Simulation summary

compound & symmetry & method & absolute value of the nuclear quadrupole coupling constant of magnesium [MHz] & position of the highest-frequency peak in the magnesium NQR spectrum [MHz] & EFG tensor eigenvalue V$_{zz}$ for Ni [×10²¹ V/m²] & nickel electric field gradient (EFG) asymmetry parameter & absolute value of the nuclear quadrupole coupling constant of nickel [MHz] & position of the highest-frequency peak in the nickel NQR spectrum [MHz] \\
\hline
Sc$_2$MgNi$_2$ & Immm, #71 & r2SCAN & 12.8 & 3.72 & 2.88 & 0.40 & 11.3 & 5.79 \\